Computed values

We ran LAK on r²SCAN geometries on an O atom (bonded to 4 In; 3.47 Å from the defect) at interstitial H (charge +1; as a hydroxyl; nearest metals In at 2.7 Å, In at 2.7 Å, In at 2.7 Å, In at 3.2 Å and In at 3.2 Å) in In-Ga-Zn oxide (amorphous, 10:1:1 metal atomic ratio) (remark: such values missed their lab check; a learned potential made the glass; the structure isn't a minimum in HSE06) and found that its quadrupole coupling C_Q of ¹⁷O is 1.90 MHz.
We ran r2SCAN meta-GGA on an O atom (bonded to 1 Ga and 3 Zn; 3.96 Å from the defect) at an O vacancy (charge +2; the missing O was bonded to 1 In, 1 Ga and 2 Zn; nearest metals Ga at 2.2 Å, Zn at 2.2 Å, Zn at 2.3 Å, In at 2.5 Å and Zn at 2.9 Å) in In-Ga-Zn oxide (amorphous, 1:3:6 metal atomic ratio) (remark: such values missed their lab check; a learned potential made the glass) and found that its quadrupole coupling C_Q of ¹⁷O is 3.24 MHz and its field-gradient asymmetry η is 0.39.
We ran r2SCAN meta-GGA on an O atom (bonded to 1 In and 2 Ga at 1.85 to 2.27 Å) in In-Ga-Zn oxide (amorphous, 1:4:1 metal atomic ratio) (no defects, quench #3) (remark: such values missed their lab check; a learned potential made the glass; the sign means little, as η is near 1) and found that its quadrupole coupling C_Q of ¹⁷O is -6.20 MHz and its field-gradient asymmetry η is 0.91.
When an O atom (bonded to 4 In; 2.94 Å from the defect) at an O vacancy (charge 0; the missing O was bonded to 3 In; nearest metals In at 1.6 Å, In at 2.0 Å, In at 2.4 Å, Zn at 3.1 Å and In at 3.5 Å) in In-Zn-O in the amorphous phase (In:Zn at. ratio 2:1) is calculated with r2SCAN meta-GGA (remark: such values missed their lab check; a learned potential made the glass), the quadrupole coupling C_Q of ¹⁷O is 2.13 MHz and the field-gradient asymmetry η is 0.23.
We ran r2SCAN meta-GGA on an O atom (bonded to 4 Zn; 3.82 Å from the defect) at an O vacancy with one H 2.5 Å away (charge -1; as H on metal; the missing O was bonded to 1 In and 3 Zn; the metals nearest to the vacant site are In at 1.6 Å, Zn at 1.8 Å, Zn at 1.8 Å, Zn at 2.1 Å and In at 3.4 Å) in In-Zn-O in the amorphous phase (In:Zn at. ratio 1:2) (remark: such values missed their lab check; a learned potential made the glass; it may ionize in a larger cell; metals trap two of the electrons, and in HSE06 such forms are almost never as stable as charge +1) and found that its quadrupole coupling C_Q of ¹⁷O is 2.74 MHz and its field-gradient asymmetry η is 0.78.
We ran LAK on r²SCAN geometries on an O atom (bonded to 1 In and 2 Ga; 3.75 Å from the defect) at an O vacancy holding one H (charge +1; as H on metal; the missing O was bonded to 1 In and 2 Ga; nearest metals Ga at 1.6 Å, Ga at 2.0 Å, In at 2.5 Å, Ga at 3.3 Å and Ga at 3.6 Å) in In-Ga-O in the amorphous phase (In:Ga at. ratio 1:5) (remark: such values missed their lab check; a learned potential made the glass) and found that its quadrupole coupling C_Q of ¹⁷O is 5.33 MHz.
We ran r2SCAN meta-GGA on an O atom (bonded to 3 In and 1 Zn; 3.37 Å from the defect) at an O vacancy holding one H (charge -1; as H on metal; the missing O was bonded to 3 In and 1 Zn; nearest metals In at 1.6 Å, In at 2.0 Å, Zn at 2.1 Å, In at 2.7 Å and In at 3.4 Å) in In-Ga-Zn oxide (amorphous, 5:1:3 metal atomic ratio) (remark: such values missed their lab check; a learned potential made the glass; it may ionize in a larger cell; metals trap two of the electrons, and in HSE06 such forms are almost never as stable as charge +1) and found that its quadrupole coupling C_Q of ¹⁷O is -1.84 MHz and its field-gradient asymmetry η is 0.26.
We ran HSE06 on r²SCAN geometries on an O atom (bonded to 4 Ga at 1.84 to 2.10 Å) in amorphous-phase Ga2O3 (no defects, quench #6) (remark: such values missed their lab check; a learned potential made the glass) and found that its quadrupole coupling C_Q of ¹⁷O is -3.04 MHz.
We ran r2SCAN meta-GGA on an O atom (bonded to 4 Zn; 3.25 Å from the defect) at an O vacancy (charge 0; the missing O was bonded to 4 Zn; nearest metals Zn at 1.7 Å, Zn at 1.7 Å, Zn at 1.8 Å, Zn at 2.4 Å and Zn at 3.2 Å) in In-Zn-O in the amorphous phase (In:Zn at. ratio 1:5) (remark: such values missed their lab check; a learned potential made the glass) and found that its quadrupole coupling C_Q of ¹⁷O is -1.63 MHz and its field-gradient asymmetry η is 0.74.
When an O atom (bonded to 3 In and 1 Zn; 3.09 Å from the defect) at interstitial H (charge -1; as H on metal; nearest metals Zn at 1.6 Å, Zn at 1.8 Å, Zn at 3.0 Å, Zn at 3.6 Å and Ga at 3.7 Å) in In-Ga-Zn oxide (amorphous, 3:1:2 metal atomic ratio) is calculated with HSE06 on r²SCAN geometries (remark: such values missed their lab check; a learned potential made the glass; usually not the lowest form at this charge; includes a lasting rearrangement of the glass), the quadrupole coupling C_Q of ¹⁷O is -2.41 MHz.
We ran LAK on r²SCAN geometries on an O atom (bonded to 1 In and 3 Ga; to 3 Ga without the defect; 3.38 Å from the defect) at an O vacancy (charge 0; the missing O was bonded to 1 In and 2 Ga; nearest metals Ga at 1.5 Å, Ga at 1.7 Å, In at 2.3 Å, In at 3.5 Å and In at 3.6 Å) in amorphous In-Ga oxide (In:Ga = 1:1) (remark: such values missed their lab check; a learned potential made the glass; the sign means little, as η is near 1) and found that its quadrupole coupling C_Q of ¹⁷O is 3.54 MHz.
We ran LAK on r²SCAN geometries on an O atom (bonded to 1 Ga and 3 Zn; 3.63 Å from the defect) at interstitial H (charge +1; as a hydroxyl; nearest metals Ga at 2.3 Å, Ga at 2.3 Å, Zn at 2.4 Å, Ga at 2.7 Å and Zn at 3.0 Å) in Ga-Zn-O in the amorphous phase (Ga:Zn at. ratio 1:1) (remark: such values missed their lab check; a learned potential made the glass; includes a lasting rearrangement of the glass) and found that its quadrupole coupling C_Q of ¹⁷O is -1.82 MHz.
When an O atom (bonded to 2 Ga and 1 Zn; 3.60 Å from the defect) at an O vacancy (charge 0; the missing O was bonded to 2 Ga and 1 Zn; nearest metals Ga at 1.6 Å, Ga at 1.8 Å, Zn at 2.5 Å, Zn at 3.0 Å and Zn at 3.4 Å) in Ga-Zn-O in the amorphous phase (Ga:Zn at. ratio 1:5) is calculated with LAK on r²SCAN geometries (remark: such values missed their lab check; a learned potential made the glass), the quadrupole coupling C_Q of ¹⁷O is 4.90 MHz.
We ran HSE06 on r²SCAN geometries on an O atom (bonded to 2 In and 2 Zn; 3.53 Å from the defect) at interstitial H (charge -1; as H on metal; nearest metals In at 1.7 Å, Ga at 2.4 Å, Ga at 2.9 Å, In at 2.9 Å and In at 3.2 Å) in amorphous In-Ga-Zn oxide (In:Ga:Zn = 3:1:1) (remark: such values missed their lab check; a learned potential made the glass; usually not the lowest form at this charge) and found that its quadrupole coupling C_Q of ¹⁷O is 3.55 MHz.
We ran HSE06 on r²SCAN geometries on an O atom (bonded to 2 Ga and 1 Zn; 2.87 Å from the defect) at an O vacancy holding one H (charge -1; as H on metal; the missing O was bonded to 1 Ga and 2 Zn; nearest metals Zn at 1.5 Å, Ga at 1.6 Å, Zn at 1.9 Å, Ga at 3.2 Å and Zn at 3.2 Å) in Ga-Zn-O in the amorphous phase (Ga:Zn at. ratio 1:2) (remark: such values missed their lab check; a learned potential made the glass; metals trap two of the electrons, and in HSE06 such forms are almost never as stable as charge +1) and found that its quadrupole coupling C_Q of ¹⁷O is 4.07 MHz.
We ran r2SCAN meta-GGA on an O atom (bonded to 1 In and 2 Ga; 2.86 Å from the defect) at interstitial H (charge -1; as H on metal; nearest metals Ga at 1.9 Å, In at 1.9 Å, Ga at 3.0 Å, Ga at 3.2 Å and Ga at 3.3 Å) in amorphous In-Ga-Zn oxide (In:Ga:Zn = 2:3:1) (remark: such values missed their lab check; a learned potential made the glass; usually not the lowest form at this charge) and found that its quadrupole coupling C_Q of ¹⁷O is 4.94 MHz and its field-gradient asymmetry η is 0.15.